With DFT-PBEsol, we obtain for a (100) thin film of ThSb2 (thorium diantimonide) (about 9 Å thick, with P for the outermost Sb) a mean distance to the closest neighbouring atom of 2.908 Å, a z_max − z_min of the atomic positions of 6.450 Å and a nearest-neighbour distance from a substitution site to the rest of the slab of 2.714 Å.
With DFT (LDA), we obtain for ordered Hg0.6Zn0.4Se0.4Te0.6 (11-20) (R3m, #160) (6.7 Å film) a CBM depth below vacuum of 4.2 eV.
With DFT (LDA), we obtain for Ga2 Rb1 Se2 Te2 Tl1 (F222, #22) (remark: doubtful: it includes the strain energy of another functional's geometry) a formation energy referenced to the Fmmm phases of TlGaSeTe and RbGaSeTe of 0.702 meV atom⁻¹.
With DFT-PBEsol, we obtain for the (101) surface of ZrGeSb (P4/nmm) (6.9 Å film) an E_vac − EF of 4.6 eV.
Calculations on a neutral V_{Ti} center in As2 Cu4 P2 Ti1 (P4/mmm, #123) (36-atom cell) with DFT-PBEsol yield a density of states within about 0.4 eV of the Fermi energy of 0.396 states/eV per atom.
Calculations on the (110) facet of BN (boron nitride) (F-43m, #216) (7.7 Å film) with DFT-PBEsol (remark: doubtful: it includes the strain energy of another functional's geometry) yield a surface energy σ of 3.1 J m⁻².
Calculations on the (001) facet of Ag (metallic silver) (Fm-3m, #225) (6.1 Å film) with rev-vdW-DF2 (remark: doubtful: it includes the strain energy of another functional's geometry) yield a surface energy σ of 1.1 J m⁻². Experimentally, Ag (Fm-3m) has a mean surface energy of 1.14 J/m² (crystal-vapor).
With SevenNet-0 (machine-learned potential), we obtain for chalcopyrite beryllium silicon nitride (110) (8.6 Å film) a surface energy σ of 2.2 J m⁻².
With DFT-PBEsol, we obtain for rocksalt indium(II) selenide a bulk modulus B0 of 60 GPa. In the lab, InSe (Fm-3m) shows a bulk modulus of 51.2 GPa (rock-salt, high-pressure phase, equation of state extrapolated to zero pressure, powder XRD).
Calculations on a sheet of WMoAs2I2 (Pm) (1 layer) with PBE+D3(BJ) yield a mean distance to the closest neighbouring atom of 2.642 Å, a z_max − z_min of the atomic positions of 10.37 Å, a unit-cell parameter a of 3.421 Å and a unit-cell edge length b of 6.113 Å.
Calculations on HfZrN2 (P-6m2) with DFT-PBE yield a bulk modulus B0 of 255 GPa.
Calculations on In3 P2 Sb1 (C222, #21) with SCAN (remark: doubtful: it includes the strain energy of another functional's geometry) yield an enthalpy of formation of -0.3 eV/atom.
With rev-vdW-DF2, we obtain for a Fe_{Nb} center in Nb1 S2 Se2 Sn1 (P3m1, #156) (1 in 4) (remark: doubtful) a unit-cell parameter a of 3.599 Å, a unit-cell edge length c of 12.05 Å, an average nearest-neighbor distance at the 6-coordinate dopant site of 2.440 Å and a relative variation of the volume per atom of -0.901 %.
With DFT-PBE, we obtain for C3 Nb1 Ta2 (010) (Immm, #71) (9.0 Å film) a density of states within about 0.2 eV of the Fermi energy of 0.346 states/eV per atom.
Calculations on C1 Hf1 Ti1 (11-20) (R3m, #160) (4.7 Å film) with vdW-DF-C09 yield a surface energy σ of 3.3 J m⁻².
With PET-OMat-S (machine-learned potential), we obtain for Bh-ordered CoPt (11-20) (5.4 Å film) a surface energy σ of 2.2 J m⁻².
Calculations on Sn3Ge3N8 (R3) with DFT-PBEsol yield a calculated width of the largest electronic gap close to EF of 0.671 eV and a calculated E_LUMO − E_HOMO of 0.671 eV.
Calculations on the (001) facet of lautite (CuAsS) (5.4 Å film) with DFT-r2SCAN yield an E_vac − EF of 4.8 eV.
Calculations on Co1 Rh1 (11-20) (P-6m2, #187) (7.9 Å film) with DFT-PBEsol yield a spin polarization near the Fermi level of -23.50 % and a highest spin magnetic moment among all atomic sites of 2.014 μB.
Calculations on ordered PbS0.75Se0.25 (11-20) (R-3m, #166) (4.2 Å film) with DFT-PBEsol yield a surface energy σ of 0.3 J m⁻².
Calculations on zincblende zinc monoxide (110) (9.7 Å film) with HSE06@PBE yield a calculated VBM–CBM gap of 2.8 eV. In the lab, bulk ZnO (zinc blende, F-43m) shows a band gap of 3.27 eV.
Calculations on B3 aluminium antimonide with DFT-PBE yield a unit-cell parameter a of 6.232 Å, a crystal density of 4.081 g cm⁻³, a mean distance to the closest neighbouring atom of 2.699 Å and an avg. distance from Al to its 4 NNs of 2.699 Å. When it is measured, a = 6.13 Å (single crystal, 300 K) and the density is 4.26 g/cm³ (cubic, 298 K).
Calculations on ilmenite-type magnesium metagermanate (0001) (R-3, #148) (9.2 Å film) with DFT-r2SCAN yield a VBM depth below vacuum of 6.2 eV.
With PET-MAD-S 1.6 (machine-learned potential), we obtain for K2 S2 Se1 (Cmc21, #36) a bulk modulus B0 of 19 GPa.
With PET-OMAD-S (machine-learned potential), we obtain for Al substituting for Si in GeSiO4 (Cmmm) (1 in 4) an energy of substitution of 1.1 eV.
With DFT-r2SCAN, we obtain for a Mg_{Li} center (site 4 of 5) in Cl2 Li5 P1 (P2/m, #10) (1 in 20) a net μ_spin per cell of 0.998 μB and a highest spin magnetic moment among all atomic sites of 0.109 μB.
Calculations on Ag1 Al2 Li1 Pd4 (R-3m, #166) with DFT-PBEsol yield a unit-cell parameter a of 4.267 Å and a unit-cell edge length c of 21.36 Å.
Calculations on a neutral Te_{Zr} center in ZrTe (zirconium monotelluride) (P-6m2, #187) (36-atom cell, Te-rich) with PET-MAD-S 1.6 (machine-learned potential) yield an E_form of 1.7 eV.
With r2SCAN+D3(BJ), we obtain for As substituting for Te in W2Mo2Se7Te (Cm) (1 in 4) a unit-cell parameter a of 26.86 Å, a unit-cell edge length b of 3.326 Å, a unit-cell edge length c of 5.758 Å, an average nearest-neighbor distance at the 3-coordinate dopant site of 2.544 Å and a relative variation of the volume per atom of -1.006 %.
Calculations on a Sc_{Ti} center in Ti1 W1 (Cmmm, #65) (1 in 16) with DFT-r2SCAN (remark: doubtful: it includes the strain energy of another functional's geometry) yield an energy of substitution of 0.9 eV.
With DFT (LDA), we obtain for the (100) surface of LaCu2Sn2 (P4/nmm) (6.8 Å film) (remark: doubtful: it includes the strain energy of another functional's geometry) a surface energy σ of 1.2 J m⁻².
Calculations on a neutral Li_{i} center in WSe2 (tungsten(IV) selenide) (P63/mmc, #194) (under -4.5% of biaxial strain in the (0001) plane, 24-atom cell) with PBE+D3(BJ) yield a calculated width of the largest electronic gap close to EF of 0.864 eV and a calculated E_LUMO − E_HOMO of 0.000 eV. In the lab, undoped WSe2 (2H, P63/mmc) shows a band gap of 1.2 eV (bulk, indirect).